{"compound": "zinc-blende AlP", "space_group": "#216", "system": "arsenic substitutional on aluminum (AsAl), defect charge +2, concentration 1e20 cm⁻³, carrier-phonon scattering not included", "method": "PBEsol (partly with r2SCAN force constants) + T-matrix and Boltzmann transport", "remark": "the same calculation in r2SCAN missed its lab check on dopants that give free carriers; the defect's scattering is probably a little low", "200 K lattice thermal conductivity [W/mK]": 73.8, "400 K lattice thermal conductivity [W/mK]": 38.5, "600 K lattice thermal conductivity [W/mK]": 26.2}